Calculated properties

When TS3 for Ge–O cleavage by HF in the GeO$_{2}$ cluster model GeF$_{3}$-OGe(OH)$_{3}$ in aqueous solution (3 further explicit waters, etchant at 1 mol/L, associative path; at this point: H transfer) is calculated with ωB97M-V/SMD//B3LYP-D4, the Wiberg bond index of the Ge–O bond to the leaving group is 0.49, the IAO atomic charge at the Ge centre is 1.86 e and the intrinsic atomic orbital (IAO) charge of the departing oxygen is -0.84 e. When the intermediate formed during Ge–O scission of Ge(OH)$_{3}$-OGeH$_{3}$ (GeO$_{2}$ model cluster) by OH⁻ in water (3 further explicit waters, etchant at 1 mol/L, associative path; at this point: adduct) is calculated with ωB97M-V/SMD//B3LYP-D4, the Wiberg bond index of the Ge–O bond to the leaving group is 0.58, the IAO atomic charge at the Ge centre is 1.70 e and the intrinsic atomic orbital (IAO) charge of the departing oxygen is -0.94 e. We ran ωB97M-V/SMD//B3LYP-D4 on the third transition state in the aqueous cleavage of the Ge-O bond of Ge(OH)3-OSiH3 (a cluster model of SiGe's oxide) by acid hydrolysis with H3O⁺ (3 further explicit waters, etchant at 1 mol/L, associative path; at this point: Ge-O breaks and H transfer) and found that its Wiberg bond index of the Ge–O bond to the leaving group is 0.14, its IAO atomic charge at the Ge centre is 1.77 e and its intrinsic atomic orbital (IAO) charge of the departing oxygen is -0.88 e. When the second transition state in the aqueous cleavage of the Ge-O bond of Ge(OH)3-OSiH3 (a cluster model of SiGe's oxide) by HF2⁻ (3 further explicit waters, etchant at 1 mol/L, associative path; at this point: Ge-O breaks and H transfer) is calculated with ωB97M-V/SMD//B3LYP-D4, the Wiberg bond index of the Ge–O bond to the leaving group is 0.08, the IAO atomic charge at the Ge centre is 1.81 e and the intrinsic atomic orbital (IAO) charge of the departing oxygen is -0.92 e. When the first transition state in the aqueous cleavage of the Ge-O bond of Ge(OH)3-OH by HF with H3O⁺ (3 further explicit waters, etchant at 1 mol/L, its parts already together, associative path; at this point: Ge-F forms and H transfer) is calculated with ωB97M-V/SMD//B3LYP-D4, the Wiberg bond index of the Ge–O bond to the leaving group is 0.73, the IAO atomic charge at the Ge centre is 1.77 e, the intrinsic atomic orbital (IAO) charge of the departing oxygen is -0.83 e and the Wiberg index of the developing Ge···F bond is 0.18. When the first intermediate in the aqueous cleavage of the Ge-O bond of GeF3-OSiH3 (a cluster model of SiGe's oxide) by HF (3 further explicit waters, etchant at 1 mol/L, associative path; at this point: adduct) is calculated with ωB97M-V/SMD//B3LYP-D4, the Wiberg bond index of the Ge–O bond to the leaving group is 0.71, the IAO atomic charge at the Ge centre is 1.91 e and the intrinsic atomic orbital (IAO) charge of the departing oxygen is -0.96 e. We ran ωB97M-V/SMD//B3LYP-D4 on the third transition state in the aqueous cleavage of the Ge-O bond of Ge(OH)3-OSiH3 (a cluster model of SiGe's oxide) by NH3 (3 further explicit waters, etchant at 1 mol/L, associative path; at this point: 2 H transfers) and found that its Wiberg bond index of the Ge–O bond to the leaving group is 0.42, its IAO atomic charge at the Ge centre is 1.65 e and its intrinsic atomic orbital (IAO) charge of the departing oxygen is -0.91 e. We ran ωB97M-V/SMD//B3LYP-D4 on the second intermediate in the aqueous cleavage of the Ge-O bond of Ge(OH)F2-OGe(OH)3 (a cluster model of GeO2) by HF with H3O⁺ (3 further explicit waters, etchant at 1 mol/L, its parts already together, associative path; at this point: adduct) and found that its Wiberg bond index of the Ge–O bond to the leaving group is 0.52, its IAO atomic charge at the Ge centre is 1.82 e and its intrinsic atomic orbital (IAO) charge of the departing oxygen is -0.89 e. When the fourth intermediate in the aqueous cleavage of the Ge-O bond of Ge(OH)3-OSiH3 (a cluster model of SiGe's oxide) by two HF (3 further explicit waters, etchant at 1 mol/L, its parts already together, associative path; at this point: adduct) is calculated with ωB97M-V/SMD//B3LYP-D4, the Wiberg bond index of the Ge–O bond to the leaving group is 0.38, the IAO atomic charge at the Ge centre is 1.77 e and the intrinsic atomic orbital (IAO) charge of the departing oxygen is -0.83 e. We ran ωB97M-V/SMD//B3LYP-D4 on the second intermediate in the aqueous cleavage of the Ge-O bond of GeCl3-OGeH3 (a cluster model of GeO2) by acid hydrolysis with H3O⁺ (3 further explicit waters, etchant at 1 mol/L, associative path; at this point: adduct) and found that its Wiberg bond index of the Ge–O bond to the leaving group is 0.60, its IAO atomic charge at the Ge centre is 1.27 e and its intrinsic atomic orbital (IAO) charge of the departing oxygen is -0.76 e. We ran ωB97M-V/SMD//B3LYP-D4 on the first transition state in the aqueous cleavage of the Ge-O bond of Ge(OH)3-OGe(OH)3 (a cluster model of GeO2) by HF2⁻ (3 further explicit waters, etchant at 1 mol/L, associative path; at this point: Ge-F forms) and found that its Wiberg bond index of the Ge–O bond to the leaving group is 0.74, its IAO atomic charge at the Ge centre is 1.76 e, its intrinsic atomic orbital (IAO) charge of the departing oxygen is -0.94 e and its Wiberg index of the developing Ge···F bond is 0.18. We ran ωB97M-V/SMD//B3LYP-D4 on the sixth transition state in the aqueous cleavage of the Ge-O bond of Ge(OH)2F-OGe(OH)3 (a cluster model of GeO2) by HF (3 further explicit waters, etchant at 1 mol/L, associative path; at this point: Ge-O breaks) and found that its Wiberg bond index of the Ge–O bond to the leaving group is 0.09, its IAO atomic charge at the Ge centre is 1.81 e and its intrinsic atomic orbital (IAO) charge of the departing oxygen is -0.83 e. We ran ωB97M-V/SMD//B3LYP-D4 on the second activated complex formed as HCl splits the germanium–oxygen bond of Ge(OGeH$_{3}$)(OH)$_{2}$-OGeH$_{3}$ (a cluster mimicking GeO$_{2}$) in aqueous solution (3 further explicit waters, etchant at 1 mol/L, its parts already together, associative path; at this point: Ge-O breaks) and found that its Wiberg bond index of the Ge–O bond to the leaving group is 0.16, its IAO atomic charge at the Ge centre is 1.59 e and its intrinsic atomic orbital (IAO) charge of the departing oxygen is -0.83 e. When the fourth intermediate in the aqueous cleavage of the Ge-O bond of Ge(OH)2F-OSiH3 (a cluster model of SiGe's oxide) by HF (3 further explicit waters, etchant at 1 mol/L, associative path; at this point: adduct) is calculated with ωB97M-V/SMD//B3LYP-D4, the Wiberg bond index of the Ge–O bond to the leaving group is 0.34, the IAO atomic charge at the Ge centre is 1.78 e and the intrinsic atomic orbital (IAO) charge of the departing oxygen is -0.82 e. We ran ωB97M-V/SMD//B3LYP-D4 on the second transition state in the aqueous cleavage of the Ge-O bond of GeCl3-OGeH3 (a cluster model of GeO2) by OH⁻ (3 further explicit waters, etchant at 1 mol/L, associative path; at this point: Ge-O forms) and found that its Wiberg bond index of the Ge–O bond to the leaving group is 0.71, its IAO atomic charge at the Ge centre is 1.31 e, its intrinsic atomic orbital (IAO) charge of the departing oxygen is -0.90 e and its Wiberg index of the developing Ge···O bond is 0.11. When the first transition state (TS1) along the pathway by which HCl breaks the Ge–O bond of GeCl(OH)$_{2}$-OGeH$_{3}$ (a cluster representing GeO$_{2}$) in water (3 further explicit waters, etchant at 1 mol/L, its parts already together, associative path; at this point: Ge-Cl forms) is calculated with ωB97M-V/SMD//B3LYP-D4, the Wiberg bond index of the Ge–O bond to the leaving group is 0.69, the IAO atomic charge at the Ge centre is 1.52 e, the intrinsic atomic orbital (IAO) charge of the departing oxygen is -0.90 e and the Wiberg index of the developing Ge···Cl bond is 0.27. When the intermediate in the aqueous cleavage of the Ge-O bond of GeH3-OH by F⁻ (3 further explicit waters, etchant at 1 mol/L, associative path; at this point: adduct) is calculated with ωB97M-V/SMD//B3LYP-D4, the Wiberg bond index of the Ge–O bond to the leaving group is 0.64, the IAO atomic charge at the Ge centre is 0.82 e, the intrinsic atomic orbital (IAO) charge of the departing oxygen is -0.94 e and the Ge-F WBO (newly formed bond) is 0.15. We ran ωB97M-V/SMD//B3LYP-D4 on the second transition state in the aqueous cleavage of the Ge-O bond of GeCl(OH)2-OGeH3 (a cluster model of GeO2) by acid hydrolysis with H3O⁺ (3 further explicit waters, etchant at 1 mol/L, associative path; at this point: H transfer) and found that its Wiberg bond index of the Ge–O bond to the leaving group is 0.44, its IAO atomic charge at the Ge centre is 1.62 e and its intrinsic atomic orbital (IAO) charge of the departing oxygen is -0.77 e. We ran ωB97M-V/SMD//B3LYP-D4 on the second transition state in the aqueous cleavage of the Ge-O bond of Ge(OH)F2-OGe(OH)3 (a cluster model of GeO2) by acid hydrolysis with H3O⁺ (3 further explicit waters, etchant at 1 mol/L, associative path; at this point: Ge-O forms) and found that its Wiberg bond index of the Ge–O bond to the leaving group is 0.69, its IAO atomic charge at the Ge centre is 1.81 e, its intrinsic atomic orbital (IAO) charge of the departing oxygen is -0.92 e and its Wiberg index of the developing Ge···O bond is 0.14. When the second transition state in the aqueous cleavage of the Ge-O bond of Ge(OH)3-OH by HF2⁻ (3 further explicit waters, etchant at 1 mol/L, associative path; at this point: 2 H transfers) is calculated with ωB97M-V/SMD//B3LYP-D4, the Wiberg bond index of the Ge–O bond to the leaving group is 0.53, the IAO atomic charge at the Ge centre is 1.76 e and the intrinsic atomic orbital (IAO) charge of the departing oxygen is -0.80 e. We ran ωB97M-V/SMD//B3LYP-D4 on TS2 for Ge–O cleavage in Ge(OH)$_{3}$-OGeH$_{3}$ (GeO$_{2}$ cluster model) by F⁻ in water (3 further explicit waters, etchant at 1 mol/L, associative path; at this point: 2 H transfers) and found that its Wiberg bond index of the Ge–O bond to the leaving group is 0.38, its IAO atomic charge at the Ge centre is 1.74 e and its intrinsic atomic orbital (IAO) charge of the departing oxygen is -0.82 e. We ran ωB97M-V/SMD//B3LYP-D4 on the GeH$_{3}$–OH molecule in water (starting species, no attack yet on the dash-marked bond) and found that its Wiberg bond index of the Ge–O bond to the leaving group is 0.74, its IAO atomic charge at the Ge centre is 0.84 e, its intrinsic atomic orbital (IAO) charge of the departing oxygen is -0.90 e, its ε$_{HOMO}$ is -10.679 eV and its E(LUMO) (may correspond to a diffuse state) is 1.198 eV. We ran ωB97M-V/SMD//B3LYP-D4 on the first transition state for cleavage of the Ge–O bond in the GeO$_{2}$ cluster model GeCl(OH)$_{2}$-OGeH$_{3}$ by HF$_{2}$⁻ in aqueous solution (3 further explicit waters, etchant at 1 mol/L, associative path; at this point: Ge-F forms) and found that its Wiberg bond index of the Ge–O bond to the leaving group is 0.76, its IAO atomic charge at the Ge centre is 1.60 e, its intrinsic atomic orbital (IAO) charge of the departing oxygen is -0.91 e and its Wiberg index of the developing Ge···F bond is 0.15. When the second transition state in the aqueous cleavage of the Ge-O bond of GeCl3-OGeH3 (a cluster model of GeO2) by HF (3 further explicit waters, etchant at 1 mol/L, associative path; at this point: Ge-O forms and H transfer) is calculated with ωB97M-V/SMD//B3LYP-D4, the Wiberg bond index of the Ge–O bond to the leaving group is 0.67, the IAO atomic charge at the Ge centre is 1.31 e, the intrinsic atomic orbital (IAO) charge of the departing oxygen is -0.87 e and the Wiberg index of the developing Ge···O bond is 0.06. When the first transition state in the aqueous cleavage of the Ge-O bond of GeH(GeH3)2-OH (a cluster model of germanium) by HCl (3 further explicit waters, etchant at 1 mol/L, its parts already together, associative path; at this point: Ge-Cl forms and 2 H transfers) is calculated with ωB97M-V/SMD//B3LYP-D4, the Wiberg bond index of the Ge–O bond to the leaving group is 0.61, the IAO atomic charge at the Ge centre is 0.52 e, the intrinsic atomic orbital (IAO) charge of the departing oxygen is -0.84 e and the Wiberg index of the developing Ge···Cl bond is 0.13. We ran ωB97M-V/SMD//B3LYP-D4 on the first transition state in the aqueous cleavage of the Ge-O bond of Ge(OH)3-OSiH3 (a cluster model of SiGe's oxide) by H2PO4⁻ (3 further explicit waters, etchant at 1 mol/L, associative path; at this point: Ge-O forms) and found that its Wiberg bond index of the Ge–O bond to the leaving group is 0.68, its IAO atomic charge at the Ge centre is 1.75 e, its intrinsic atomic orbital (IAO) charge of the departing oxygen is -0.99 e and its Wiberg index of the developing Ge···O bond is 0.18. When the intermediate in the aqueous cleavage of the Ge-O bond of GeH(GeH3)2-OH (a cluster model of germanium) by H2O2 (keeping its O-O bond) (3 further explicit waters, etchant at 1 mol/L, associative path; at this point: adduct) is calculated with ωB97M-V/SMD//B3LYP-D4, the Wiberg bond index of the Ge–O bond to the leaving group is 0.48, the IAO atomic charge at the Ge centre is 0.57 e and the intrinsic atomic orbital (IAO) charge of the departing oxygen is -0.90 e. We ran ωB97M-V/SMD//B3LYP-D4 on the second activated complex formed as H$_{3}$PO$_{4}$ splits the germanium–oxygen bond of GeCl$_{3}$-OGeH$_{3}$ (a cluster mimicking GeO$_{2}$) in aqueous solution (3 further explicit waters, etchant at 1 mol/L, associative path; at this point: 2 H transfers) and found that its Wiberg bond index of the Ge–O bond to the leaving group is 0.65, its IAO atomic charge at the Ge centre is 1.28 e and its intrinsic atomic orbital (IAO) charge of the departing oxygen is -0.80 e. When the third intermediate in the aqueous cleavage of the Ge-O bond of Ge(OH)F2-OGe(OH)3 (a cluster model of GeO2) by H2O2 (keeping its O-O bond) (3 further explicit waters, etchant at 1 mol/L, associative path; at this point: adduct) is calculated with ωB97M-V/SMD//B3LYP-D4, the Wiberg bond index of the Ge–O bond to the leaving group is 0.58, the IAO atomic charge at the Ge centre is 1.76 e and the intrinsic atomic orbital (IAO) charge of the departing oxygen is -0.93 e. When the first intermediate in the aqueous cleavage of the Ge-O bond of GeF3-OSiH3 (a cluster model of SiGe's oxide) by water (3 further explicit waters, in pure water, associative path; at this point: adduct) is calculated with ωB97M-V/SMD//B3LYP-D4, the Wiberg bond index of the Ge–O bond to the leaving group is 0.71, the IAO atomic charge at the Ge centre is 1.89 e and the intrinsic atomic orbital (IAO) charge of the departing oxygen is -0.97 e. We ran ωB97M-V/SMD//B3LYP-D4 on the GeCl$_{3}$-OGeH$_{3}$ cluster model of GeO$_{2}$ at the second transition state of Ge–O cleavage by HF(aq) with H$_{3}$O⁺(aq) (3 further explicit waters, etchant at 1 mol/L, its parts already together, associative path; at this point: H transfer) and found that its Wiberg bond index of the Ge–O bond to the leaving group is 0.62, its IAO atomic charge at the Ge centre is 1.30 e and its intrinsic atomic orbital (IAO) charge of the departing oxygen is -0.79 e. When the first transition state in the aqueous cleavage of the Ge-O bond of Ge(OH)3-OSi(OH)3 (a cluster model of SiGe's oxide) by H2O2 (keeping its O-O bond) (3 further explicit waters, etchant at 1 mol/L, associative path; at this point: Ge-O forms and H transfer) is calculated with ωB97M-V/SMD//B3LYP-D4, the Wiberg bond index of the Ge–O bond to the leaving group is 0.65, the IAO atomic charge at the Ge centre is 1.74 e, the intrinsic atomic orbital (IAO) charge of the departing oxygen is -0.98 e and the Wiberg index of the developing Ge···O bond is 0.35.